We ran r2SCAN meta-GGA on K2HgSiS3Se (space group Cm) (remark: doubtful) and found that its hole mass (harmonic mean over directions) is 1.349 m_e.